Simulation summary

| crystal | case | functional | remark | result |
|---|---|---|---|---|
| CpH adsorbed on hydroxylated α-Al2O3(0001), with 15.3 bridging OH per nm² | molecularly adsorbed at 0.73 per nm² | ωB97M-V//r2SCAN+rVV10 | not checked against measurements | energy of adsorption, negative when adsorption is favorable -0.57 eV |
| SiMe3(NEt2) adsorbed on Si(100)-(2×1), with one OH and one H on each dimer, and every OH on the same side of the row | molecularly adsorbed at 0.85 per nm² | r2SCAN+rVV10 | not checked against measurements | energy of adsorption, negative when adsorption is favorable -0.84 eV |
| CH$_{3}$CH(CH$_{3}$)CH$_{3}$ adsorbed on the N-terminated (10$\bar{1}$1) surface of ε-TaN | - | optB88-vdW//rev-vdW-DF2 | the same calculation in rev-vdW-DF2 missed its lab check | E$_{ad}$ (negative = bound) -0.77 eV; formation energy with CH$_{4}$(g) and H$_{2}$(g) as reference states 1.13 eV |
| AlMe2Cl adsorbed on α-quartz SiO2(0001) with 9.7 geminal silanols per nm² | coverage 0.70 per nm², intact | CCSD(T)-corrected RPA+rSE//r2SCAN+rVV10 | not checked against measurements; counts from the monomer, though the vapour can be largely dimers | energy of adsorption, negative when adsorption is favorable -1.19 eV |
| B$_{2}$H$_{6}$-adsorbed hydroxylated bixbyite Y$_{2}$O$_{3}$ (111) surface, 3.1 bridging OH groups/nm² | molecularly adsorbed at 0.52 per nm² | r2SCAN+rVV10 | not checked against measurements; at best metastable, as a reacted form is lower in r2SCAN+rVV10 | energy of adsorption, negative when adsorption is favorable -0.54 eV |
| Mo((CH3)3CN)2(N(CH3)2)2 adsorbed on Mo(110) precovered with 9.1 NH per nm² | 1.75 nm² cell | r2SCAN+rVV10//rev-vdW-DF2 | the same calculation in rev-vdW-DF2 missed its lab check on clean surfaces; it may split as it lands | E$_{ad}$ (negative = bound) -1.28 eV |
| SiH$_{3}$N(C(CH$_{3}$)(NCH$_{3}$))(CH$_{3}$) adsorbed on Ni/Si-terminated NiSi(111) | - | r2SCAN+rVV10//rev-vdW-DF2 | the same calculation in rev-vdW-DF2 missed its lab check; some starts fell apart, so it may be short-lived | E$_{ad}$ (negative = bound) -2.73 eV; energy of formation from CH$_{4}$(g), NH$_{3}$(g), SiH$_{4}$(g) and H$_{2}$(g) 2.14 eV |
| XeF$_{2}$ on the TiN(111) surface with a full monolayer of O substituting for the next N layer | molecularly adsorbed at 1.08 per nm² | r2SCAN+rVV10 | not checked against measurements; an idealized termination; at best metastable, as a reacted form is lower in r2SCAN+rVV10 | energy of adsorption, negative when adsorption is favorable -0.31 eV |
| NH$_{3}$ on β-Si$_{3}$N$_{4}$(0001) with 6.0 Cl and 6.0 NH per nm² | molecularly adsorbed at 0.67 per nm² | HSE06-D3//r2SCAN+rVV10 | not checked against measurements | energy of adsorption, negative when adsorption is favorable -0.18 eV |
| atomic O adsorbed on hydroxylated wurtzite ZnO(0001), with 5.6 bridging OH per nm² | areal density of adsorbates: 0.92 nm⁻² | r2SCAN+rVV10 | not checked against measurements; the slab has an unscreened polarization field; a bond of the surface opens | energy of adsorption, negative when adsorption is favorable -2.37 eV; E$_{ad}$ referenced to 0.5 O$_{2}$ 0.47 eV |
| H$_{2}$/IrAl(110) with mixed Al/Ir termination | - | rev-vdW-DF2 | this method missed its lab check | E$_{ad}$ (negative = bound) -0.04 eV |
| Sn(NMe2)4 adsorbed on hydroxylated monoclinic HfO2(-111), with 2.3 terminal OH, 2.3 bridging OH and 2.3 H2O per nm² | molecularly adsorbed at 0.76 per nm² | HSE06-D3//r2SCAN+rVV10 | not checked against measurements; at best metastable, as a reacted form is lower in r2SCAN+rVV10; a bond of the surface opens | energy of adsorption, negative when adsorption is favorable -1.49 eV |
| SiH2Cl2 adsorbed on fluorinated anatase TiO2(101), with 5.2 terminal F and 5.2 bridging F per nm² | coverage 0.86 per nm², intact | ωB97M-V//r2SCAN+rVV10 | not checked against measurements | energy of adsorption, negative when adsorption is favorable -0.36 eV |
| WF$_{6}$ on 1L h-BN, free-standing | molecularly adsorbed at 0.74 per nm² | RPBE-D3//r2SCAN+rVV10 | not checked against measurements | energy of adsorption, negative when adsorption is favorable -0.25 eV |
| InMe3 adsorbed on Ru(0001), with a full layer of H in fcc hollows | molecularly adsorbed at 0.99 per nm² | r2SCAN+rVV10 | not checked against measurements | energy of adsorption, negative when adsorption is favorable -0.73 eV |
| SiMe2(NMe2)2 adsorbed on bare monoclinic WO3(001) | molecularly adsorbed at 0.92 per nm² | rev-vdW-DF2//r2SCAN+rVV10 | not checked against measurements; the gap nearly closes, so it's sensitive to the cell and method | energy of adsorption, negative when adsorption is favorable -1.06 eV |
| SiH2(NMe2)2 adsorbed on bare RuAl(110) | molecularly adsorbed at 1.00 per nm² | rev-vdW-DF2 | the same calculation in r2SCAN+rVV10 missed its lab check; at best metastable, as a reacted form is lower in r2SCAN+rVV10 | energy of adsorption, negative when adsorption is favorable -1.72 eV |
| H$_{2}$ adsorbed on the Rh(111) surface | - | r2SCAN+rVV10//rev-vdW-DF2 | the same calculation in rev-vdW-DF2 missed its lab check; the slab's lower magnetic state isn't used | E$_{ad}$ (negative = bound) -0.65 eV |
| cyclo[CH(SiI3)CHCHCHCH] adsorbed on Co/Si-terminated CoSi(100) | - | r2SCAN+rVV10//rev-vdW-DF2 | the same calculation in rev-vdW-DF2 missed its lab check; the slab's lower magnetic state isn't used | E$_{ad}$ (negative = bound) -2.54 eV; energy of formation from HI(g), SiH$_{4}$(g), CH$_{4}$(g) and H$_{2}$(g) 1.95 eV |
| atomic Cl adsorbed on fluorinated β-Ga2O3(010), with 2.9 terminal F and 8.7 bridging F per nm² | coverage 0.73 per nm² | r2SCAN+rVV10 | not checked against measurements; the surface is metastable, as it has a lower form | energy of adsorption, negative when adsorption is favorable -0.97 eV; E$_{ad}$ referenced to 0.5 Cl$_{2}$ 0.34 eV |
| Si$_{2}$H$_{6}$ adsorbed on a bare TiSi$_{2}$ (C54) (001) slab | molecularly adsorbed at 0.64 per nm² | r2SCAN+rVV10 | not checked against measurements; partly dissociated, with a bond stretched by over 18%; the thin slab distorts; the surface is metastable, as it has a lower form; at best metastable, as a reacted form is lower in r2SCAN+rVV10 | energy of adsorption, negative when adsorption is favorable -1.66 eV |
| TiCl4 adsorbed on bare Ta(110) | coverage 0.81 per nm², intact | r2SCAN+rVV10 | this method missed its lab check | energy of adsorption, negative when adsorption is favorable -4.75 eV |
| SiCl3N(C(CH3)(NCH3))(CH3) adsorbed on Si-terminated MnP-type RhSi(011) (axes b < a < c) | - | optB88-vdW//rev-vdW-DF2 | the same calculation in rev-vdW-DF2 missed its lab check; a lower, chelated state may have been missed | E$_{ad}$ (negative = bound) -1.45 eV; E$_{form}$ relative to CH$_{4}$, NH$_{3}$, SiH$_{4}$, HCl and H$_{2}$ gases -0.14 eV |
| atomic Cl adsorbed on Si0.5Ge0.5(100), with OH on each dimer's Si and H on its Ge, on alternate sides of the row | areal density of adsorbates: 0.82 nm⁻² | r2SCAN+rVV10 | not checked against measurements; one random arrangement of the alloy; a bond of the surface opens | energy of adsorption, negative when adsorption is favorable -2.36 eV; E$_{ad}$ referenced to 0.5 Cl$_{2}$ -1.05 eV |